First-principles data

r²SCAN gives Mg₂RuH₆ (magnesium ruthenium hydride) (Fm3̄m, No. 225) (remark: doubtful) a hole effective mass m_h* harmonically averaged over directions of 7.042 m₀.
SOGGA11 predicts that C6H14N4O4Te2 (P-1) (remark: doubtful) has a hole effective mass m_h* harmonically averaged over directions of 1.855 m₀.
GLLB-SC predicts that ordered In₀.₅Ga₀.₅S₀.₅Se₀.₅ (Pmn2₁, No. 31) (+2% biaxial strain in (001), no Poisson relaxation) (remark: doubtful) has a hole effective mass m_h* harmonically averaged over directions of 0.586 m₀.
PBEsol+D3(BJ) gives 21H-carborundum (P3m1, No. 156) (biaxially strained by +2% in the (0001) plane) a hole effective mass m_h* harmonically averaged over directions of 0.577 m₀. In experiments on unstrained SiC (phase not stated), the hole mass is 1 m_e (mean value).
HLE17 predicts that Ba₂AgSbO₆ (I4/m, No. 87) (+2.4% [001] uniaxial strain, lateral dimensions fixed) has a hole effective mass m_h* harmonically averaged over directions of 3.409 m₀.
r2SCAN+D3(BJ) predicts that NbSBr₂ (C2, No. 5) (remark: doubtful) has a hole effective mass m_h* harmonically averaged over directions of 7.323 m₀.
r²SCAN gives CaSn2Te3 (P-3m1) (+1% biaxial strain in the (0001) plane) a hole effective mass m_h* harmonically averaged over directions of 0.136 m₀, an energy relative to the unstrained structure of 1.282 meV atom⁻¹ and an average in-plane normal stress (+ tensile, − compressive) of 0.637 GPa.
r²SCAN gives CaSbO₃ (C2/m, No. 12) a hole effective mass m_h* harmonically averaged over directions of 1.044 m₀, a Hill-averaged shear modulus G_H of 49.41 GPa, an isotropic Young's modulus in the Voigt–Reuss–Hill (VRH) scheme of 133.2 GPa, a Poisson's ratio (Hill) of 0.347 and a longitudinal wave velocity of the polycrystalline aggregate of 6.410 km/s.
PBEsol gives Ba₂CdN₂ (barium cadmium nitride) (I4/mmm, No. 139) (+1% [110] uniaxial strain, lateral dimensions fixed) (remark: doubtful) a hole effective mass m_h* harmonically averaged over directions of 0.665 m₀.
HISS gives hexagonal SrNiO3 (P63/mmc) (-3% uniaxial strain along [1-100]) (remark: doubtful) a hole effective mass m_h* harmonically averaged over directions of 1.603 m₀.
HSEsol predicts that C4H12Br4FeAs (F-43m) has a hole effective mass m_h* harmonically averaged over directions of 1.245 m₀ and a largest single-site spin moment (m_max) of 3.989 Bohr magnetons.
PBEsol predicts that aluminum orthovanadate (AlVO₄) (Cmcm, No. 63) has a hole effective mass m_h* harmonically averaged over directions of 1.871 m₀.